First-principles data

According to DFT (r2SCAN), Ir replacing Co (IrCo) (12-fold site) in hexagonal Co$_{2}$Al$_{5}$ (P6$_{3}$/mmc) (1/8 substitution) has an a-axis lattice constant of 7.653 angstrom, a cell length c of 7.574 angstrom, an average distance from the dopant site to its 12 nearest neighbors of 2.660 angstrom and a ΔV/V (per-atom volumes) of 1.734 %.

According to SOGGA11-X, As replacing Se (AsSe) (site 1 of 2) in monoclinic Mg$_{3}$Se$_{2}$Te (Cc) (1/16 substitution) has a calculated highest occupied to lowest unoccupied eigenvalue gap of 2.717 eV, a net spin magnetization integrated over the cell of 1 μB and a maximum local spin moment of 0.342 μB.

At the DFT (PBEsol) level, Zn replacing Co (ZnCo) (next to 8 Co and 4 Pd) in tetragonal Co$_{5}$Pd$_{3}$ (I4/mmm) (1/20 substitution) shows a DOS within ~0.4 eV of E$_{F}$ of 1.111 states/eV per atom, a spin polarization near E$_{F}$ of -70.48 %, a net spin magnetization integrated over the cell of 37.79 μB and a maximum local spin moment of 1.861 μB.

According to HISS, In replacing Al (InAl) in orthorhombic AlBP$_{2}$ (Pmn2$_{1}$) (1/8 substitution) has a calculated largest spacing between adjacent energy levels near the Fermi level of 1.405 eV and a calculated highest occupied to lowest unoccupied eigenvalue gap of 1.405 eV.

At the hybrid DFT (HSE06) level, the (100) surface of Ir2CoNi (I-4m2) (7.2 Å film) shows a magnetic moment of 0.93 μB/atom.

According to DFT (PBEsol), rhombohedral MgNi$_{4}$O$_{8}$ (R$\bar{3}$m) has a maximum local spin moment of 1.462 μB.

At the DFT (r2SCAN) level, the tetragonal Ti$_{4}$FeRh (110) surface (P4/mmm) (4.2-Å-thick slab) shows a calculated E$_{g}$ of 0.00 eV.

At the DFT (LDA) level, the tetragonal TiAu$_{2}$Al (110) surface (P4/mmm) (8.6-Å-thick slab) (remark: doubtful: it includes the strain energy of another functional's geometry) shows a surface formation energy of 1.44 J m⁻².

According to DFT (r2SCAN), neutral antisite Se on the Mo sublattice (SeMo) in cubic MoCu$_{3}$Se$_{4}$ (P$\bar{4}$3m) (supercell of 32 atoms) has an average outward movement of the atoms coordinating the defect site of 0.320 angstrom and a largest atomic shift in the host crystal of 0.320 angstrom.

At the DFT (r2SCAN) level, neutral antisite Y on the Fe sublattice (YFe) in monoclinic Y$_{2}$Fe$_{2}$CSi$_{2}$ (C2/m) (supercell of 28 atoms) shows a DOS within ~0.4 eV of E$_{F}$ of 0.510 states/eV per atom.

At the SevenNet-0 (machine-learned potential) level, W replacing Ta (WTa) in tetragonal Ta$_{4}$CuGa (P4/mcc) (1/16 substitution) shows a substitution energy of 0.28 eV.

According to hybrid DFT (HSE06), the (001) surface of BaAg2GeS4 (I222) (11.9 Å film) has a calculated E$_{g}$ of 2.30 eV. When bulk BaAg2GeS4 (tetragonal, I-42m) is measured, the band gap is 2.12 eV.

According to r2SCAN+D3(BJ), CdIn2SnAs3P (Cm) (remark: doubtful: it includes the strain energy of another functional's geometry) has an E$_{mix}$ (ref. CdIn$_{2}$SnAs$_{4}$ and CdIn$_{2}$SnP$_{4}$, both I$\bar{4}$2m) of 2.123 meV per atom.

At the DFT (PBEsol) level, the rhombohedral Pb$_{2}$CdSnSe$_{4}$ (11$\bar{2}$0) surface (R3m) (10.5-Å-thick slab) shows a surface formation energy of 0.40 J m⁻².

At the r2SCAN+rVV10 level, the (100) surface of RuB2 (Pmmn) (5.7 Å film) shows a WF of 5.15 eV.

According to DFT (PBEsol), monoclinic BaIrRhGa$_{5}$ (C2/m) has a DOS within ~0.4 eV of E$_{F}$ of 0.450 states/eV per atom and an E$_{mix}$ (ref. BaIr$_{2}$Ga$_{5}$ and BaRh$_{2}$Ga$_{5}$, both Immm) of -0.723 meV per atom.

At the DFT (r2SCAN) level, the orthorhombic Nb$_{3}$AsP$_{2}$ (100) surface (Fdd2) (7.1-Å-thick slab) shows a WF of 3.89 eV.

According to hybrid DFT (HSE06), the neutral Sb vacancy (VSb) (site 1 of 3) in trigonal InAl$_{5}$P$_{3}$Sb$_{3}$ (P3m1) (supercell of 48 atoms) (remark: doubtful: the moment doesn't fit the electron count, so bands are partly filled on this k-mesh) has a calculated highest occupied to lowest unoccupied eigenvalue gap of 0.000 eV, a net spin magnetization integrated over the cell of 0.500 μB and a maximum local spin moment of 0.060 μB.

According to hybrid DFT (HSE06), the neutral Si vacancy (VSi) (3-fold site) in tetragonal Si$_{5}$C$_{3}$ (I$\bar{4}$2m) (supercell size: 40 atoms, chemical potential limit: C-rich) (remark: doubtful: it includes the strain energy of another functional's geometry) has an energy of formation of 2.98 eV.

According to DFT (PBEsol), hexagonal BaLaZn$_{4}$ (P6/mmm) has an elastic modulus C$_{33}$ of 55.25 GPa, an elastic modulus C$_{44}$ of 6.46 GPa and a Poisson's ratio (Voigt–Reuss–Hill average) of 0.357.

According to DFT (PBEsol), Mg substituting for Ag (4-fold site) in BaAg2BiP (P4/nmm) (1 in 16) has a DOS within ~0.4 eV of E$_{F}$ of 0.227 states/eV per atom.

At the hybrid DFT (HSE06) level, Ta replacing Ca (TaCa) in cubic Ca$_{3}$AlO (Pm$\bar{3}$m) (1/24 substitution) (remark: doubtful: it includes the strain energy of another functional's geometry) shows a substitution energy of 2.34 eV.

At the PET-MAD-S 1.6 (machine-learned potential) level, tetragonal TiNbSb (I4mm) (remark: without LO-TO splitting) shows a highest optical phonon frequency at Γ of 248 cm^-1.

According to DFT (PBEsol), the cubic WMn$_{2}$Ga (110) surface (Fm$\bar{3}$m) (8.3-Å-thick slab) has a mean nearest-neighbor separation of 2.481 angstrom, a slab thickness between the outermost nuclei of 6.680 angstrom and a shortest interatomic distance of 2.438 angstrom.

According to HISS, orthorhombic ZnTa$_{2}$O$_{6}$ (zinc tantalate) (Imm2) has a calculated E$_{g}$ (direct) of 5.323 eV and a hole effective mass (harmonic mean over directions) of 1.468 m0. In experiments on ZnTa2O6 (Pbcn), the band gap is 4.36 eV.

At the hybrid DFT (HSE06) level, the rhombohedral Ca$_{4}$Mg$_{3}$ (11$\bar{2}$0) surface (R$\bar{3}$) (14.9-Å-thick slab) shows a WF of 2.85 eV.

At the DFT (PBEsol) level, the (10-10) surface of Zr3Mn3Ge2Si (P-62m) (17.0 Å film) shows a DOS within ~0.2 eV of E$_{F}$ of 0.900 states/eV per atom, a spin polarization near E$_{F}$ of -21.91 % and a maximum local spin moment of 2.770 μB.

At the HSE03 level, Au replacing Zr (AuZr) in tetragonal zirconium dioxide (1/16 substitution) (remark: doubtful) shows a calculated largest spacing between adjacent energy levels near the Fermi level of 1.798 eV. Measurements on undoped ZrO2 (tetragonal, P42/nmc) find a band gap of 5.8 eV.

According to r2SCAN+D3(BJ)-ATM, the rhombohedral NaHgF$_{3}$ (11$\bar{2}$0) surface (R3c) (5.9-Å-thick slab) has a calculated E$_{g}$ of 2.88 eV.

At the DFT (r2SCAN) level, the neutral Sr vacancy (VSr) in hexagonal SrIn$_{5}$ (P6/mmm) (supercell of 36 atoms) (remark: doubtful) shows a DOS within ~0.4 eV of E$_{F}$ of 0.463 states/eV per atom.

According to DFT (PBEsol), hexagonal Ca$_{2}$Cu$_{3}$Ge (P6$_{3}$/mmc) (remark: without LO-TO splitting) has a highest optical phonon frequency at Γ of 225 cm^-1.

At the vdW-DF level, the monoclinic In$_{2}$Al$_{3}$P$_{2}$As$_{3}$ (100) surface (C2) (9.1-Å-thick slab) shows an ionisation energy of 4.52 eV.